* Nb5ZrN6 in Cmmm, orthorhombic: DFT (r2SCAN) density 8.067 g/cm³, mean distance to the nearest neighbour 2.188 Å, lattice constant a 4.419 Å, lattice constant b 13.40 Å, lattice constant c 4.450 Å, mean distance from the Zr site to its 6 nearest neighbours 2.210 Å
* Nb2MoN3 in P-62m, hexagonal: DFT-PBE density 8.532 g/cm³, mean distance to the nearest neighbour 2.187 Å, lattice constant a 5.128 Å, lattice constant c 5.534 Å, mean distance from the Mo site to its 6 nearest neighbours 2.179 Å